According to rev-vdW-DF2, Mn in place of one Ru atom 3.9 Å below the stepped Ru(10-15) surface (remark: this method missed its lab check on pure metals) has a Mn-for-Ru replacement energy relative to a single Mn atom in vacuum and solid Ru of -3.90 eV.
At the HSE06 ΔSCF level, an N atom (bonded to 1 H at 1.03 Å and 3 Si at 1.84 to 1.90 Å; bonded to the added H; 0.8 Å into the 4H-SiC from the interface) at interstitial H (charge +1; 0.1 Å into the amorphous SiO2 from the interface) in a stack of nitrided SiO₂ film on a 4H-SiC(11-20) substrate (remark: atoms' shifts narrowly missed their lab check; one small model of the interface) shows a N 1s CLS vs. the same atom with the defect absent of 2.86 eV.